First-principles data

r²SCAN run on Ir3O14TaY4 in R-3m, #166, (0001) face finished: γ_surf = 1.31 J/m^2
r²SCAN run on CaLaMgTaO6 in Pc finished: mean atomic volume = 12.3 Å^3/atom
r²SCAN+U+rVV10 run on V2W2O11 in C2/m finished: magnetic moment = 0.00 μ_B/atom
r²SCAN run on AuKLa2Te6 in P4/nmm, #129 finished: mean atomic volume = 31.8 Å^3/atom
r²SCAN run on CdSnSe2 in R-3m, neutral Cd vacancy finished: net magnetic moment of the vacancy supercell relative to the pristine supercell = 0.00 μ_B
r²SCAN run on B4CCsN3 in P63/mmc, #194, (0001) face (remark: may be polar) finished: γ_surf = 0.56 J/m^2
r²SCAN run on AlBeGaO4 in Pnma, #62 finished: shear modulus = 134 GPa, E = 335 GPa
r²SCAN run on SrGeF6 in R-3 finished: magnetic moment = 0.00 μ_B/atom
r²SCAN run on Fe26Pt3 in R3m, #160 finished: surface energy γ of the lowest-energy face in its most stable termination = 2.11 J/m^2, top-view Pt coverage of the most stable facet = 9 %
the study of adsorption in HSE06 (starting from r²SCAN's structures) run on columbite-type nickel(II) metavanadate in Pbcn, #60, (010) face, slab: large finished: E_ads of OH (HSE06) = 1.74 eV
r²SCAN run on Ag3(SO4)4 in I-42d finished: mean atomic volume = 12.6 Å^3/atom
r²SCAN run on InNi4Y in Cmmm, #65 finished: calculated band-gap energy = 0.00 eV